Relaxed structures from a DFT study of an As dangling bond (backed by two Ga and one In) near the interface of Al2O3 on In0.5Ga0.5As(110)

They can include metastable forms and reference structures, such as a clean host or a free molecule. Learned potentials proposed many of the starting structures, and made any amorphous part.

A reaction's end (Al60As54Ga30H6In24NO90, net moment 1 μB), relaxed in r2SCAN:
265
Lattice="11.849 0 0 0 12.4576 0 0.4713 -0.3127 30.4117" pbc="T T T"
As 1.684 4.144 0.12
As 1.648 8.239 0.166
As 7.361 8.265 0.178
As 1.667 0.002 0.28
As 7.814 4.144 0.43
Ga 3.123 6.206 0.472
Ga 9.071 1.904 0.644
Ga 8.895 6.456 0.661
Ga 8.939 10.028 0.73
Ga 2.813 2.12 0.824
Ga 2.765 10.309 0.762
As 7.735 12.282 0.798
H 8.551 12.297 2.074
In 0.254 4.138 2.33
In 0.299 8.227 2.418
In 6.141 4.178 2.508
As 10.461 6.205 2.542
In 6.072 8.225 2.464
In 0.202 12.372 2.466
As 10.512 2.041 2.61
As 4.485 2.13 2.61
As 4.457 6.175 2.575
As 4.422 10.272 2.577
As 10.476 10.254 2.622
In 5.865 12.407 2.694
As 1.762 -0.045 4.599
Ga 9.039 2.031 4.636
As 1.724 4.129 4.557
As 7.699 4.118 4.624
Ga 9.074 6.196 4.624
As 1.771 8.228 4.602
As 7.674 8.253 4.564
Ga 9.034 10.327 4.64
As 7.64 -0.045 4.657
Ga 3.097 2.068 4.677
Ga 3.155 6.164 4.651
Ga 3.097 10.319 4.663
In 0.167 -0.033 6.674
As 4.485 2.046 6.739
As 10.405 2.03 6.706
In 0.156 4.107 6.656
In 6.108 4.109 6.725
As 4.497 6.172 6.72
As 10.411 6.181 6.709
In 6.095 8.247 6.661
In 0.156 8.255 6.662
As 4.501 10.332 6.693
As 10.418 10.345 6.685
In 6.082 -0.033 6.763
As 1.749 8.262 8.75
As 7.714 8.259 8.731
Ga 3.119 10.337 8.739
Ga 9.06 10.349 8.746
As 1.762 -0.034 8.758
As 7.697 -0.034 8.819
Ga 9.062 2.04 8.795
Ga 3.118 2.053 8.81
As 1.74 4.114 8.761
As 7.695 4.108 8.826
Ga 3.117 6.183 8.767
Ga 9.065 6.181 8.795
In 0.171 -0.027 10.842
As 4.511 6.176 10.812
In 6.107 8.244 10.79
In 0.169 8.267 10.848
As 4.535 10.33 10.754
As 10.414 10.35 10.806
In 6.084 -0.02 10.889
As 4.495 2.05 10.891
As 10.408 2.047 10.881
In 0.181 4.105 10.876
In 6.116 4.109 10.935
As 10.421 6.178 10.887
Ga 3.226 10.33 12.821
Ga 8.966 10.379 12.805
As 1.857 -0.068 12.861
As 1.832 4.113 12.927
Ga 3.169 6.196 12.87
As 1.809 8.273 12.891
As 7.673 8.25 12.887
As 7.634 0.006 12.995
Ga 3.183 2.031 13.002
Ga 9.027 2.046 12.957
Ga 9.045 6.184 12.963
As 7.646 4.126 13.099
In 11.993 -0.114 14.807
As 10.373 10.327 14.776
As 4.612 10.421 14.85
As 10.592 2.038 14.882
In 6.034 8.244 14.947
In 12.018 8.332 14.944
In 0.277 4.123 15.018
As 4.397 6.208 15.013
As 10.494 6.173 14.996
As 4.464 2.003 15.183
In 5.97 4.112 15.207
In 6.272 0.02 15.284
Ga 2.632 6.483 16.745
Ga 3.086 10.365 16.745
As 7.864 8.165 16.847
Ga 9.053 10.39 16.833
As 1.634 -0.07 16.933
As 8.005 3.821 16.985
Ga 2.814 2.054 17.072
Ga 9.124 6.008 17.056
Ga 9.743 1.78 17.17
As 1.433 8.548 17.155
As 1.508 4.284 17.319
As 7.894 0.043 17.39
H 4.08 10.525 17.955
O 10.321 10.02 18.268
O 10.818 2.852 18.448
O 3.562 6.626 18.391
H 6.45 7.177 18.675
H 7.536 2.332 18.797
O 3.375 1.471 18.932
N 7.713 3.333 18.921
O 9.964 5.541 18.889
O 10.467 0.505 19.004
O 4.987 4.046 19.109
Al 11.371 4.468 19.134
H 8.689 3.377 19.224
Al 10.945 11.359 19.224
Al 2.084 0.149 19.314
Al 3.845 5.28 19.464
Al 3.845 7.832 19.645
O 5.073 9.063 19.645
O 7.944 9.822 19.618
Al 6.953 8.337 19.689
Al 9.674 9.112 19.677
O 8.747 7.658 19.842
O 0.746 11.191 19.751
Al 11.146 1.827 19.962
Al 4.025 2.696 20.047
O 6.209 11.571 20.065
Al 6.378 3.951 20.246
O 2.773 4.09 20.245
O 1.072 1.37 20.278
Al 8.973 6.05 20.295
O 3.142 11.283 20.261
O 0.656 5.668 20.408
O 2.243 8.349 20.36
Al 4.796 10.627 20.381
O 5.807 2.258 20.503
Al 1.834 10.094 20.539
O 4.469 6.498 20.616
O 11.249 8.542 20.639
O 10.88 3.587 20.74
O 7.354 5.414 20.656
O 9.988 10.723 20.734
Al 7.998 11.158 20.711
Al 6.243 0.652 20.82
Al 0.74 7.381 20.895
O 7.99 0.504 21.098
Al 1.644 4.599 21.501
O 6.673 7.924 21.46
Al 5.948 6.254 21.625
O 10.631 1.159 21.676
O 3.484 2.132 21.714
Al 1.805 1.772 21.819
O 5.426 4.442 21.864
O 9.827 5.926 21.888
Al 11.12 9.931 21.953
O 5.161 0.361 22.115
O 4.921 10.174 22.147
Al 8.971 1.374 22.222
O 1.135 9.953 22.157
Al 10.173 4.184 22.258
O 7.697 10.469 22.371
O 1.08 3.195 22.525
O 8.718 3.111 22.604
Al 6.398 9.235 22.573
O 2.596 5.419 22.723
O 0.543 7.06 22.708
O 1.371 0.478 22.973
Al 4.785 1.963 22.992
Al 10.607 7.135 23.023
Al 11.424 0.398 23.061
O 5.201 6.533 23.212
O 10.378 8.86 23.169
Al 4.312 4.981 23.285
O 10.978 11.219 23.282
Al 4.709 11.577 23.294
O 8.895 0.412 23.708
O 11.083 4.367 23.744
Al 1.923 9.642 23.712
O 2.866 8.168 23.825
O 6.424 1.945 23.879
Al 1.945 6.597 23.928
Al 7.92 11.354 23.927
Al 7.57 3.284 24.098
O 4.253 3.401 24.056
O 4.061 0.734 24.205
O 6.083 8.725 24.207
O 3.144 10.894 24.152
O 6.229 11.67 24.216
Al 0.424 2.975 24.316
O 11.136 1.537 24.37
Al 4.496 7.606 24.415
Al 2.31 0.541 24.499
O 10.096 6.707 24.642
Al 10.675 10.016 24.59
O 6.927 4.741 24.656
O 3.54 6.017 24.92
O 0.653 9.657 24.909
O 8.819 10.247 24.95
O 2.023 2.22 24.962
Al 9.46 1.251 25.233
Al 5.993 0.678 25.265
O 8.787 2.896 25.349
Al 11.196 5.32 25.28
O 0.867 6.382 25.396
Al 3.667 2.762 25.581
O 12.051 3.821 25.877
Al 6.508 8.492 25.918
O 7.698 0.465 25.971
Al 3.272 11.007 25.994
O 2.003 -0.217 26.057
O 7.484 6.998 26.088
O 4.78 8.143 26.149
Al 9.234 7.019 26.168
Al 6.819 5.29 26.285
O 4.881 11.423 26.323
O 5.018 1.805 26.352
O 10.732 10.31 26.365
Al 3.743 5.59 26.64
O 2.962 3.962 26.744
O 10.155 5.631 26.775
O 2.476 9.684 26.838
Al 0.612 9.93 26.768
Al 8.942 10.086 26.782
O 10.057 1.396 26.882
O 7.098 9.803 26.938
O 5.336 5.399 27.07
Al 1.148 6.802 27.144
Al 8.95 3.033 27.153
Al 1.294 3.653 27.266
O 9.414 8.361 27.292
O 7.699 4.291 27.49
O 2.863 6.936 27.451
Al 3.697 8.543 27.536
O 12.111 8.26 27.584
Al 7.889 0.325 27.736
Al 5.715 10.714 27.705
Al 1.727 0.306 27.837
O 0.915 1.961 27.832
O 0.707 5.257 27.957
O 0.463 11.44 27.968
O 9.043 11.45 27.984
Al 4.944 1.206 28.089
O 3.37 0.56 28.225
Al 11.056 1.84 28.24
O 6.25 -0.139 28.304
O 8.009 1.975 28.283
O 10.37 3.486 28.32
Al 10.823 5.189 28.357
O 4.696 9.564 28.51
Al 10.631 8.239 28.623
Al 10.691 11.467 28.787
Al 6.925 3.309 28.865
O 5.405 2.551 29.064
O 10.491 6.591 29.358
O 10.678 0.695 29.507
O 10.565 9.799 29.492
H 4.681 5.905 29.752

A reaction's end (Al60As54Ga30H6In24NO90, net moment 1 μB), relaxed in HSE06:
265
Lattice="11.849 0 0 0 12.4576 0 0.4713 -0.3127 30.4117" pbc="T T T"
As 1.686 4.167 0.124
As 1.65 8.256 0.167
As 7.366 8.267 0.179
As 1.677 0.031 0.275
As 7.814 4.137 0.431
Ga 3.128 6.227 0.475
Ga 9.076 1.908 0.642
Ga 8.9 6.455 0.655
Ga 8.954 10.022 0.727
Ga 2.826 2.149 0.831
Ga 2.766 10.33 0.764
As 7.761 12.281 0.818
H 8.588 12.293 2.091
In 0.26 4.154 2.329
In 0.302 8.241 2.413
In 6.141 4.191 2.497
As 10.471 6.218 2.532
In 6.081 8.238 2.464
In 0.21 12.389 2.455
As 4.497 2.142 2.613
As 10.526 2.055 2.597
As 4.468 6.192 2.57
As 4.435 10.286 2.568
As 10.491 10.27 2.617
In 5.872 12.42 2.682
As 1.725 4.146 4.549
As 1.761 -0.033 4.589
As 7.641 -0.026 4.64
Ga 9.044 2.047 4.613
As 7.706 4.136 4.591
Ga 3.156 6.184 4.64
Ga 9.078 6.216 4.608
As 1.77 8.246 4.59
As 7.674 8.273 4.562
Ga 9.037 10.347 4.633
Ga 3.095 2.081 4.672
Ga 3.103 10.334 4.651
In 0.157 4.13 6.643
In 0.155 8.281 6.645
In 0.169 -0.02 6.664
In 6.082 -0.013 6.74
As 10.42 2.047 6.673
As 4.487 2.063 6.725
In 6.101 4.127 6.667
As 4.505 6.196 6.7
As 10.419 6.206 6.687
In 6.101 8.269 6.662
As 4.511 10.351 6.677
As 10.417 10.365 6.681
As 1.758 -0.019 8.748
Ga 9.063 2.059 8.748
As 1.741 4.139 8.741
As 7.696 4.128 8.739
Ga 3.111 6.216 8.739
As 1.745 8.293 8.726
As 7.699 8.285 8.742
Ga 3.126 10.36 8.72
Ga 9.054 10.37 8.746
As 7.692 -0.009 8.793
Ga 3.112 2.069 8.796
Ga 9.059 6.209 8.765
As 4.532 10.364 10.743
In 0.176 -0.014 10.836
As 10.431 2.063 10.815
In 0.178 4.136 10.847
In 6.089 4.133 10.801
As 4.507 6.211 10.774
As 10.433 6.212 10.841
In 0.167 8.298 10.82
In 6.104 8.276 10.817
As 10.412 10.373 10.81
In 6.081 0.009 10.858
As 4.479 2.068 10.878
Ga 3.168 6.228 12.836
Ga 3.189 10.368 12.793
Ga 8.973 10.386 12.824
As 1.792 -0.041 12.905
Ga 9.027 2.095 12.858
As 1.813 4.148 12.904
As 7.668 4.166 12.879
Ga 9.072 6.224 12.921
As 1.803 8.304 12.858
As 7.665 8.27 12.92
As 7.65 0.034 12.951
Ga 3.149 2.052 12.995
As 10.563 2.097 14.811
As 10.351 10.325 14.835
As 4.603 10.4 14.799
In 11.935 -0.082 14.895
As 4.442 6.186 14.936
In 12.069 8.37 14.945
In 6.098 4.127 14.977
In 0.267 4.187 15
As 10.512 6.256 14.967
In 6.053 8.246 15.003
In 6.153 0.044 15.15
As 4.47 2.09 15.143
Ga 2.719 6.432 16.712
Ga 3.14 10.373 16.734
As 1.685 -0.061 16.935
Ga 9.03 6.093 16.939
Ga 8.999 10.214 16.892
As 8.072 0.097 16.997
Ga 9.531 2.394 16.989
As 7.738 4.095 16.978
Ga 2.843 2.075 17.082
As 7.591 8.137 17.15
As 1.532 8.518 17.15
As 1.512 4.282 17.311
H 4.172 10.567 17.919
O 3.701 6.538 18.345
O 10.333 10.018 18.307
O 10.794 2.866 18.415
H 7.797 3.294 18.809
O 9.977 5.576 18.885
O 3.389 1.458 18.978
Al 11.338 4.476 19.135
O 10.32 0.466 19.176
Al 2.083 0.134 19.324
O 5.142 3.92 19.294
Al 10.943 11.373 19.261
Al 4.006 5.212 19.449
Al 3.864 7.785 19.593
Al 7.029 8.471 19.625
O 5.138 9.004 19.57
Al 9.734 9.121 19.732
O 8.027 9.922 19.662
H 8.052 1.966 19.75
N 7.984 2.977 19.802
O 0.755 11.178 19.754
Al 11.085 1.818 19.943
O 8.749 7.7 19.863
H 8.925 3.323 19.975
Al 4.016 2.654 20.133
O 6.216 11.586 20.062
O 2.856 4.109 20.245
O 3.158 11.203 20.212
O 1.018 1.358 20.261
Al 8.978 6.068 20.265
O 2.274 8.296 20.344
Al 4.823 10.582 20.347
O 0.68 5.625 20.429
Al 1.838 10.046 20.51
Al 6.435 3.868 20.573
O 7.341 5.465 20.598
O 4.564 6.485 20.561
O 10.79 3.579 20.724
O 11.291 8.519 20.661
O 10.042 10.697 20.807
Al 8.093 11.173 20.827
O 5.702 2.223 20.911
Al 0.765 7.336 20.902
Al 6.179 0.576 20.971
O 7.94 0.483 21.222
O 6.708 7.968 21.392
Al 1.72 4.597 21.507
Al 5.99 6.308 21.622
O 10.598 1.21 21.746
Al 1.699 1.763 21.821
O 3.371 2.103 21.753
O 9.819 5.931 21.887
O 5.558 4.523 22.016
Al 11.175 9.911 21.996
O 4.977 0.235 22.126
O 4.937 10.099 22.119
O 1.177 9.923 22.156
Al 8.944 1.409 22.298
Al 10.156 4.189 22.275
O 7.722 10.462 22.433
O 1.036 3.227 22.505
Al 6.43 9.219 22.575
O 8.683 3.14 22.684
O 2.659 5.412 22.741
O 0.564 7.027 22.713
Al 4.748 1.914 22.949
O 1.31 0.491 23.005
Al 10.627 7.116 23.028
Al 11.361 0.401 23.114
O 5.201 6.625 23.182
O 10.415 8.841 23.192
O 11.004 11.2 23.317
Al 4.674 11.467 23.314
Al 4.399 5.016 23.379
Al 1.921 9.618 23.735
O 8.919 0.394 23.75
O 11.064 4.374 23.76
O 6.397 1.885 23.854
Al 1.97 6.573 23.926
O 2.861 8.149 23.859
O 4.254 3.378 24.025
Al 7.908 11.358 24.004
Al 7.481 3.267 24.148
O 6.118 8.736 24.218
O 3.158 10.845 24.173
O 6.201 11.643 24.197
O 4.038 0.738 24.264
Al 0.401 2.989 24.314
O 11.109 1.56 24.413
Al 4.508 7.639 24.422
Al 2.28 0.579 24.504
O 10.103 6.703 24.649
Al 10.68 10 24.614
O 6.773 4.691 24.735
O 3.619 6.003 24.931
O 0.655 9.643 24.928
O 2.002 2.251 24.957
O 8.829 10.227 24.976
Al 5.914 0.631 25.269
Al 9.431 1.271 25.258
Al 11.204 5.325 25.288
O 8.715 2.893 25.388
O 0.893 6.364 25.392
Al 3.675 2.745 25.549
O 12.046 3.827 25.879
Al 6.523 8.485 25.928
O 1.979 -0.21 26.043
O 7.663 0.417 25.954
Al 3.269 11.041 26.01
O 7.488 6.979 26.087
O 4.79 8.169 26.145
Al 9.236 7.009 26.172
O 4.892 11.452 26.311
O 5.021 1.817 26.364
Al 6.786 5.293 26.351
O 10.738 10.298 26.386
O 2.979 3.959 26.725
Al 3.76 5.589 26.664
O 10.16 5.628 26.776
O 2.482 9.709 26.848
Al 0.619 9.931 26.78
Al 8.95 10.075 26.801
O 10.02 1.404 26.901
O 7.102 9.798 26.946
Al 1.155 6.798 27.139
Al 8.92 3.034 27.185
Al 1.309 3.65 27.245
O 5.333 5.463 27.177
O 9.414 8.348 27.295
O 2.866 6.95 27.432
O 7.678 4.292 27.531
Al 3.699 8.555 27.528
O 12.118 8.252 27.58
Al 7.876 0.317 27.72
Al 5.718 10.717 27.695
Al 1.717 0.307 27.842
O 0.91 1.966 27.826
O 0.718 5.25 27.947
O 0.463 11.442 27.971
O 9.039 11.452 27.982
Al 4.936 1.196 28.087
O 3.37 0.524 28.193
Al 11.051 1.847 28.236
O 6.245 -0.146 28.306
O 7.974 1.963 28.282
O 10.358 3.489 28.326
Al 10.835 5.184 28.351
O 4.695 9.576 28.495
Al 10.638 8.233 28.618
Al 10.687 11.469 28.779
Al 6.9 3.29 28.891
O 5.383 2.528 29.085
O 10.5 6.585 29.349
O 10.678 0.698 29.496
O 10.563 9.797 29.478
H 4.687 5.927 29.753

A reaction's end (Al60As54Ga30H6In24NO90, net moment 1 μB), relaxed in HSE06:
265
Lattice="11.849 0 0 0 12.4576 0 0.4713 -0.3127 30.4117" pbc="T T T"
As 1.687 4.15 0.142
As 1.655 8.236 0.187
As 7.37 8.26 0.19
As 1.673 0.005 0.293
As 7.817 4.132 0.43
Ga 3.134 6.206 0.489
Ga 9.082 1.902 0.642
Ga 8.906 6.448 0.661
Ga 8.96 10.018 0.73
Ga 2.814 2.124 0.85
Ga 2.764 10.309 0.794
As 7.765 12.274 0.83
H 8.594 12.288 2.101
In 0.263 4.138 2.347
In 0.308 8.223 2.433
In 6.153 4.175 2.513
As 10.472 6.202 2.548
In 6.088 8.223 2.475
In 0.21 12.375 2.474
As 10.525 2.042 2.611
As 4.502 2.127 2.623
As 4.478 6.174 2.587
As 4.441 10.271 2.592
As 10.495 10.253 2.626
In 5.878 12.406 2.699
As 1.769 -0.045 4.606
Ga 9.05 2.031 4.636
As 1.732 4.129 4.569
As 7.706 4.118 4.628
Ga 9.082 6.197 4.628
As 1.779 8.228 4.613
As 7.681 8.255 4.574
Ga 9.045 10.328 4.643
As 7.647 -0.044 4.66
Ga 3.108 2.068 4.688
Ga 3.167 6.164 4.66
Ga 3.108 10.319 4.675
In 0.177 -0.031 6.68
As 4.5 2.047 6.747
As 10.42 2.031 6.707
In 0.166 4.109 6.663
In 6.118 4.11 6.726
As 4.514 6.174 6.728
As 10.426 6.183 6.713
In 0.165 8.258 6.668
In 6.105 8.25 6.669
As 4.516 10.334 6.703
As 10.432 10.347 6.688
In 6.094 -0.032 6.765
As 7.719 8.263 8.736
Ga 3.127 10.341 8.747
Ga 9.069 10.352 8.75
As 1.767 -0.031 8.764
As 7.703 -0.03 8.822
Ga 9.072 2.042 8.794
Ga 3.127 2.055 8.816
As 1.746 4.117 8.767
As 7.7 4.11 8.826
Ga 3.125 6.186 8.772
Ga 9.073 6.184 8.797
As 1.754 8.265 8.754
In 0.18 -0.024 10.847
As 4.526 6.181 10.815
In 6.115 8.25 10.793
In 0.176 8.272 10.848
As 4.548 10.336 10.762
As 10.427 10.354 10.81
In 6.092 -0.015 10.889
As 4.507 2.053 10.896
As 10.423 2.051 10.879
In 0.19 4.109 10.878
In 6.123 4.112 10.93
As 10.435 6.182 10.889
Ga 3.232 10.338 12.829
Ga 8.973 10.384 12.809
As 1.855 -0.064 12.871
Ga 9.034 2.051 12.95
As 1.837 4.118 12.928
Ga 3.175 6.202 12.87
As 1.813 8.28 12.889
As 7.678 8.254 12.889
As 7.638 0.011 12.994
Ga 3.188 2.033 13.007
Ga 9.051 6.187 12.963
As 7.65 4.129 13.09
In 11.996 -0.108 14.82
As 10.382 10.332 14.783
As 10.603 2.049 14.873
In 6.041 8.248 14.943
In 12.022 8.336 14.935
As 4.63 10.428 14.855
In 0.283 4.133 15.015
As 4.407 6.213 15.013
As 10.502 6.178 14.995
As 4.471 2.007 15.186
In 5.97 4.114 15.184
In 6.282 0.03 15.28
Ga 2.635 6.484 16.746
Ga 3.094 10.358 16.743
As 7.874 8.175 16.841
Ga 9.066 10.408 16.845
As 1.651 -0.07 16.931
As 7.991 3.839 16.976
Ga 9.722 1.819 17.145
Ga 2.818 2.06 17.079
Ga 9.13 6.018 17.057
As 1.432 8.549 17.143
As 1.5 4.284 17.321
As 7.9 0.065 17.387
H 4.078 10.507 17.968
O 10.317 10.025 18.285
O 10.794 2.852 18.449
O 3.559 6.631 18.393
H 6.454 7.219 18.654
H 7.486 2.357 18.769
O 3.362 1.48 18.938
N 7.678 3.354 18.889
O 9.95 5.545 18.89
O 10.465 0.5 19.021
O 4.964 4.052 19.108
Al 11.351 4.466 19.133
H 8.648 3.382 19.204
Al 10.94 11.36 19.244
Al 2.073 0.152 19.317
Al 3.829 5.288 19.47
Al 3.838 7.841 19.642
O 7.937 9.83 19.63
Al 6.947 8.348 19.702
O 5.062 9.074 19.661
Al 9.666 9.122 19.691
O 0.743 11.193 19.756
O 8.742 7.667 19.85
Al 11.136 1.827 19.96
Al 4.013 2.706 20.05
O 6.202 11.581 20.073
Al 6.359 3.965 20.235
O 2.76 4.098 20.248
O 1.063 1.372 20.28
Al 8.962 6.058 20.298
O 3.135 11.286 20.265
O 0.648 5.678 20.408
O 2.233 8.354 20.352
Al 4.789 10.637 20.393
O 5.801 2.267 20.496
Al 1.829 10.096 20.539
O 4.46 6.508 20.612
O 11.242 8.545 20.649
O 10.874 3.591 20.736
O 7.342 5.423 20.65
O 9.983 10.719 20.748
Al 7.986 11.164 20.724
Al 6.239 0.663 20.822
Al 0.734 7.387 20.896
O 7.982 0.507 21.109
Al 1.63 4.609 21.499
O 6.662 7.931 21.467
Al 5.935 6.261 21.619
O 10.624 1.171 21.68
O 3.475 2.138 21.713
Al 1.796 1.781 21.816
O 5.41 4.454 21.849
O 9.82 5.928 21.887
Al 11.122 9.928 21.96
O 5.156 0.374 22.115
Al 8.968 1.381 22.225
O 1.136 9.949 22.157
O 4.918 10.189 22.158
Al 10.171 4.187 22.255
O 7.688 10.474 22.381
O 1.073 3.204 22.521
O 8.716 3.115 22.607
Al 6.389 9.244 22.579
O 2.585 5.424 22.721
O 0.539 7.061 22.706
O 1.361 0.492 22.973
Al 4.776 1.969 22.989
Al 10.607 7.137 23.021
Al 11.416 0.405 23.059
O 5.191 6.532 23.207
O 10.386 8.862 23.181
Al 4.299 4.985 23.271
O 10.983 11.223 23.281
Al 4.705 11.593 23.299
O 8.897 0.417 23.708
O 11.081 4.37 23.738
Al 1.92 9.649 23.715
O 2.859 8.174 23.827
O 6.418 1.956 23.876
Al 1.941 6.603 23.926
Al 7.916 11.365 23.934
O 4.249 3.408 24.047
Al 7.57 3.287 24.1
O 3.133 10.91 24.149
O 4.053 0.742 24.198
O 6.076 8.717 24.206
O 6.226 11.686 24.215
Al 0.419 2.977 24.306
O 11.131 1.543 24.367
Al 4.489 7.604 24.409
Al 2.304 0.545 24.494
O 10.091 6.702 24.636
Al 10.679 10.026 24.592
O 6.928 4.739 24.659
O 3.53 6.02 24.912
O 0.653 9.672 24.912
O 8.827 10.265 24.949
O 2.018 2.225 24.955
Al 9.457 1.261 25.228
Al 5.994 0.695 25.257
Al 11.195 5.322 25.271
O 8.782 2.899 25.351
O 0.862 6.385 25.391
Al 3.661 2.765 25.569
O 12.05 3.824 25.864
Al 6.502 8.477 25.916
O 7.694 0.474 25.961
Al 3.262 11.017 25.993
O 1.998 -0.208 26.053
O 7.483 6.989 26.087
O 4.776 8.13 26.14
Al 9.23 7.012 26.159
O 5.004 1.801 26.343
Al 6.814 5.282 26.286
O 4.873 11.416 26.313
O 10.732 10.303 26.37
Al 3.738 5.595 26.63
O 2.958 3.965 26.731
O 10.154 5.628 26.763
O 2.473 9.688 26.832
Al 0.611 9.93 26.769
Al 8.941 10.081 26.775
O 10.052 1.397 26.874
O 7.098 9.794 26.922
O 5.328 5.398 27.058
Al 1.144 6.8 27.138
Al 8.943 3.026 27.153
Al 1.291 3.652 27.247
O 9.411 8.355 27.279
O 2.858 6.939 27.443
O 7.687 4.277 27.491
Al 3.695 8.544 27.52
O 12.111 8.257 27.58
Al 7.885 0.321 27.722
Al 5.713 10.706 27.685
Al 1.723 0.309 27.832
O 0.911 1.967 27.828
O 0.706 5.251 27.946
O 0.464 11.442 27.963
O 9.037 11.448 27.971
Al 4.937 1.19 28.076
O 3.365 0.545 28.225
Al 11.052 1.841 28.229
O 6.249 -0.15 28.285
O 8.014 1.964 28.283
O 10.365 3.486 28.311
Al 10.822 5.187 28.341
O 4.701 9.554 28.488
Al 10.626 8.236 28.609
Al 10.686 11.465 28.768
Al 6.924 3.29 28.865
O 5.409 2.529 29.051
O 10.489 6.586 29.343
O 10.674 0.693 29.491
O 10.559 9.797 29.476
H 4.693 5.906 29.763
